DFT results

compound & space group & functional & volume [Å³/atom] \\
\hline
rhombohedral Ag$_{6}$SeO$_{6}$ & R$\bar{3}$ & PBEsol & 13 \\